Q: What does DFT (PBEsol) give for cubic SrTiO3 (Pm-3m) (-1% uniaxial strain along [001])?
A: The energy relative to the unstrained structure is 1.235 meV per atom and the tension-positive uniaxial stress is -3.145 GPa.

Q: What does SevenNet-l3i5 (machine-learned potential) give for AlGa4N5 (I-4m2) (+0.75% biaxial strain parallel to (100))?
A: The energy relative to the unstrained structure is 1.501 meV per atom and the mean biaxial stress (tension positive) is 2.771 GPa.

Task: estimate the SevenNet-0+D3(BJ) (machine-learned potential) result for Cd4SeTe5Zn2 (Pmm2) (+1.6% biaxial strain parallel to (010)).
Answer: energy relative to the unstrained structure 2.867 meV per atom and mean biaxial stress (tension positive) 0.912 GPa

Q: What does DFT (PBE) give for SnSi3Ge4 (Amm2) (-1.2% biaxial strain in the (010) plane)?
A: The energy relative to the unstrained structure is 3.201 meV per atom and the mean biaxial stress (tension positive) is -1.764 GPa.

Task: estimate the PET-OMat-S (machine-learned potential) result for ScSr2TaO6 (Pmm2) (+1% uniaxial strain along [100]).
Answer: energy relative to the unstrained structure 1.114 meV per atom and tension-positive uniaxial stress 2.618 GPa

Task: estimate the SevenNet-l3i5 (machine-learned potential) result for L10 FeNi (P4/mmm) (+2% biaxial (001) strain at constant perpendicular cell length).
Answer: energy relative to the unstrained structure 12.75 meV per atom and mean biaxial stress (tension positive) 8.697 GPa

Task: estimate the PET-OMAD-S (machine-learned potential) result for Au2Cd3Ni3 (Pmmm) (+0.8% biaxial strain parallel to (001)).
Answer: energy relative to the unstrained structure 0.945 meV per atom and mean biaxial stress (tension positive) 1.206 GPa

Q: What does PET-MAD-S 1.6 (machine-learned potential) give for 24R-silicon carbide (+1.6% biaxial strain parallel to (10-10))?
A: The energy relative to the unstrained structure is 7.931 meV per atom and the mean biaxial stress (tension positive) is 7.609 GPa.